{"compound": "Ti3InB", "space_group": "Pm-3m", "method": "DFT-r2SCAN", "reflectance (450 nm) [%]": 54, "reflectance (550 nm) [%]": 59, "reflectance (633 nm) [%]": 52, "reflectance (650 nm) [%]": 52}
{"compound": "RuHoB₄", "space_group": "No. 55", "method": "DFT-r2SCAN", "reflectance (450 nm) [%]": 44, "reflectance (550 nm) [%]": 42, "reflectance (633 nm) [%]": 43, "reflectance (650 nm) [%]": 43}
{"compound": "Os₂Pu", "space_group": "No. 194", "method": "DFT-r2SCAN", "reflectance (450 nm) [%]": 59, "reflectance (550 nm) [%]": 61, "reflectance (633 nm) [%]": 63, "reflectance (650 nm) [%]": 63}
{"compound": "Ga₄La₃Ca", "space_group": "No. 123", "method": "DFT-r2SCAN", "reflectance (450 nm) [%]": 66, "reflectance (550 nm) [%]": 67, "reflectance (633 nm) [%]": 63, "reflectance (650 nm) [%]": 62}
{"compound": "AlNi₃Y₂", "space_group": "No. 194", "method": "DFT-r2SCAN", "reflectance (450 nm) [%]": 55, "reflectance (550 nm) [%]": 59, "reflectance (633 nm) [%]": 63, "reflectance (650 nm) [%]": 62}
{"compound": "Sn₂InZr", "space_group": "No. 123", "method": "DFT-r2SCAN", "reflectance (450 nm) [%]": 57, "reflectance (550 nm) [%]": 65, "reflectance (633 nm) [%]": 68, "reflectance (650 nm) [%]": 68}
{"compound": "PbLa₂Sb", "space_group": "No. 63", "method": "r2SCAN+rVV10", "reflectance (450 nm) [%]": 43, "reflectance (550 nm) [%]": 40, "reflectance (633 nm) [%]": 43, "reflectance (650 nm) [%]": 44}
{"compound": "Ga₂Mn₆C", "space_group": "No. 123", "method": "DFT-r2SCAN", "reflectance (450 nm) [%]": 45, "reflectance (550 nm) [%]": 50, "reflectance (633 nm) [%]": 48, "reflectance (650 nm) [%]": 48}
{"compound": "AgMgLaGe₂", "space_group": "No. 119", "method": "DFT-r2SCAN", "reflectance (450 nm) [%]": 49, "reflectance (550 nm) [%]": 49, "reflectance (633 nm) [%]": 48, "reflectance (650 nm) [%]": 47}
{"compound": "IrMgLaSi₂", "space_group": "No. 119", "method": "DFT-r2SCAN", "reflectance (450 nm) [%]": 42, "reflectance (550 nm) [%]": 48, "reflectance (633 nm) [%]": 46, "reflectance (650 nm) [%]": 45}
{"compound": "Ni₅Mg₂GeB₂", "space_group": "No. 127", "method": "DFT-r2SCAN", "reflectance (450 nm) [%]": 49, "reflectance (550 nm) [%]": 52, "reflectance (633 nm) [%]": 54, "reflectance (650 nm) [%]": 54}
{"compound": "LiCaHg", "space_group": "Cmcm", "method": "DFT-r2SCAN", "reflectance (450 nm) [%]": 75, "reflectance (550 nm) [%]": 75, "reflectance (633 nm) [%]": 75, "reflectance (650 nm) [%]": 74}
{"compound": "Sc4RuCu3", "space_group": "P4/mmm", "method": "DFT-r2SCAN", "reflectance (450 nm) [%]": 37, "reflectance (550 nm) [%]": 45, "reflectance (633 nm) [%]": 45, "reflectance (650 nm) [%]": 46}
{"compound": "Zn₃NiBa₂Ge₄", "space_group": "No. 115", "method": "DFT-r2SCAN", "reflectance (450 nm) [%]": 46, "reflectance (550 nm) [%]": 53, "reflectance (633 nm) [%]": 48, "reflectance (650 nm) [%]": 48}
{"compound": "Au₅AgSc₄", "space_group": "No. 123", "method": "DFT-r2SCAN", "reflectance (450 nm) [%]": 34, "reflectance (550 nm) [%]": 44, "reflectance (633 nm) [%]": 50, "reflectance (650 nm) [%]": 50}
{"compound": "LuAlB4", "space_group": "Pbam", "method": "DFT-r2SCAN", "reflectance (450 nm) [%]": 43, "reflectance (550 nm) [%]": 45, "reflectance (633 nm) [%]": 49, "reflectance (650 nm) [%]": 50}
{"compound": "GaAu₂Sr", "space_group": "No. 166", "method": "DFT-r2SCAN", "reflectance (450 nm) [%]": 39, "reflectance (550 nm) [%]": 67, "reflectance (633 nm) [%]": 71, "reflectance (650 nm) [%]": 71}
{"compound": "In₆Pt₄Y", "space_group": "No. 121", "method": "DFT-r2SCAN", "reflectance (450 nm) [%]": 57, "reflectance (550 nm) [%]": 55, "reflectance (633 nm) [%]": 48, "reflectance (650 nm) [%]": 46}
{"compound": "Mg8Pd2Zn", "space_group": "C2/m", "method": "DFT-r2SCAN", "reflectance (450 nm) [%]": 74, "reflectance (550 nm) [%]": 78, "reflectance (633 nm) [%]": 80, "reflectance (650 nm) [%]": 80}
{"compound": "Pt₃RhB₂", "space_group": "No. 6", "method": "DFT-r2SCAN", "reflectance (450 nm) [%]": 44, "reflectance (550 nm) [%]": 50, "reflectance (633 nm) [%]": 50, "reflectance (650 nm) [%]": 50}
{"compound": "Mg5IrPt4", "space_group": "P4/mmm", "method": "DFT-r2SCAN", "reflectance (450 nm) [%]": 61, "reflectance (550 nm) [%]": 68, "reflectance (633 nm) [%]": 70, "reflectance (650 nm) [%]": 70}
{"compound": "GaAuTi", "space_group": "No. 194", "method": "DFT-r2SCAN", "reflectance (450 nm) [%]": 49, "reflectance (550 nm) [%]": 51, "reflectance (633 nm) [%]": 52, "reflectance (650 nm) [%]": 52}
{"compound": "In", "space_group": "No. 166", "method": "DFT-r2SCAN", "reflectance (450 nm) [%]": 81, "reflectance (550 nm) [%]": 85, "reflectance (633 nm) [%]": 75, "reflectance (650 nm) [%]": 74}
{"compound": "Sn₃Pd₄ScSr₂", "space_group": "No. 115", "method": "DFT-r2SCAN", "reflectance (450 nm) [%]": 50, "reflectance (550 nm) [%]": 48, "reflectance (633 nm) [%]": 55, "reflectance (650 nm) [%]": 55}
{"compound": "Al₂AuCu₈", "space_group": "No. 12", "method": "DFT-r2SCAN", "reflectance (450 nm) [%]": 53, "reflectance (550 nm) [%]": 62, "reflectance (633 nm) [%]": 81, "reflectance (650 nm) [%]": 83}
{"compound": "NiRhAuSn", "space_group": "F-43m", "method": "DFT-r2SCAN", "reflectance (450 nm) [%]": 46, "reflectance (550 nm) [%]": 48, "reflectance (633 nm) [%]": 48, "reflectance (650 nm) [%]": 48}
{"compound": "ZnAu₄Mg₂Sc", "space_group": "No. 166", "method": "DFT-r2SCAN", "reflectance (450 nm) [%]": 64, "reflectance (550 nm) [%]": 65, "reflectance (633 nm) [%]": 69, "reflectance (650 nm) [%]": 70}
{"compound": "Ba2ZnSn", "space_group": "Fm-3m", "method": "DFT-r2SCAN", "reflectance (450 nm) [%]": 65, "reflectance (550 nm) [%]": 65, "reflectance (633 nm) [%]": 56, "reflectance (650 nm) [%]": 55}
{"compound": "Zn₂TaTi", "space_group": "No. 123", "method": "DFT-r2SCAN", "reflectance (450 nm) [%]": 49, "reflectance (550 nm) [%]": 50, "reflectance (633 nm) [%]": 49, "reflectance (650 nm) [%]": 50}
{"compound": "Sc2RuGa3", "space_group": "P63/mmc", "method": "DFT-r2SCAN", "reflectance (450 nm) [%]": 49, "reflectance (550 nm) [%]": 53, "reflectance (633 nm) [%]": 53, "reflectance (650 nm) [%]": 53}
{"compound": "Ru₅Sc₃Si₂", "space_group": "No. 127", "method": "DFT-r2SCAN", "reflectance (450 nm) [%]": 48, "reflectance (550 nm) [%]": 45, "reflectance (633 nm) [%]": 41, "reflectance (650 nm) [%]": 40}
{"compound": "Ca2PdPt3As4", "space_group": "P-4m2", "method": "DFT-r2SCAN", "reflectance (450 nm) [%]": 33, "reflectance (550 nm) [%]": 46, "reflectance (633 nm) [%]": 62, "reflectance (650 nm) [%]": 64}